Computed values

At the r2SCAN meta-GGA level, barium nickel silicide (BaNi₄Si₁₂) in Im-3, cubic shows an ε″ (interband, 3 eV) of 19 and an ε″ (interband, 5 eV) of 9.1.
According to r2SCAN meta-GGA, SrCuSi2 in P21/m has an ε″ (interband, 0.5 eV) of 31, an ε″ (interband, 0.75 eV) of 26, an ε″ (interband, 1 eV) of 25, an ε″ (interband, 1.25 eV) of 17, an ε″ (interband, 1.5 eV) of 17 and an ε″ (interband, 2 eV) of 13.
According to r2SCAN meta-GGA, the Sc-Ti-Pd compound Sc₂TiPd₃ in Cmmm, orthorhombic has an ε″ (interband, 3 eV) of 8.2 and an ε″ (interband, 5 eV) of 12.
According to r2SCAN meta-GGA, calcium yttrium nickel silicide (CaYNi₂Si₄) in Amm2, orthorhombic has an ε″ (interband, 3 eV) of 12 and an ε″ (interband, 5 eV) of 8.5.
According to r2SCAN meta-GGA, the Sr-Ni-Zn compound SrNi₆Zn₆ in Immm, orthorhombic has an ε″ (interband, 3 eV) of 13 and an ε″ (interband, 5 eV) of 4.8.
At the r2SCAN meta-GGA level, the Mg-Rh-Al compound Mg₂RhAl in P4mm, tetragonal shows an ε″ (interband, 3 eV) of 12 and an ε″ (interband, 5 eV) of 4.8.
According to r2SCAN meta-GGA, the Ru-Pt compound Ru₅Pt in P-62m, hexagonal has an ε″ (interband, 3 eV) of 34 and an ε″ (interband, 5 eV) of 7.8.
According to r2SCAN meta-GGA, the Ba-Ga-Sn compound Ba₂Ga₃Sn in Fmmm, orthorhombic has an ε″ (interband, 0.5 eV) of 40, an ε″ (interband, 0.75 eV) of 17, an ε″ (interband, 1 eV) of 12, an ε″ (interband, 1.25 eV) of 13, an ε″ (interband, 1.5 eV) of 22 and an ε″ (interband, 2 eV) of 16.